Compound & Symmetry & System & Theory & Remark & Isotropic component of the aluminum-27 hyperfine interaction [MHz] & ²⁷Al anisotropic hyperfine constant b (A∥ = a + 2b) [MHz] \\
\hline
aluminum nitride & - & substitutional lithium impurity at the aluminum site next to a missing nitrogen atom (Li$_\text{Al}$–v$_\text{N}$), charge -2, spin 1/2, about Cs symmetry, nucleus: Al with 3 N at 1.90 to 1.92 Å, with the most spin & DD-PBE0 on HSE06 geometries & the isotropic part lacks core polarization & 462 & 24.9 \\
theta-Al2O3 & C2/m & F on O's site next to N on O's site, charge -1, spin 1/2, on the O site with 3 Al at a mean 1.83 Å and the O site with 4 Al at a mean 1.93 Å, about C1 symmetry, nucleus: Al with 6 O at 1.78 to 2.04 Å, 3.23 Å from the atom with the most spin & PBEsol on HSE06 geometries & this charge is never the stable one; the isotropic part lacks core polarization & 87.5 & 2.12 \\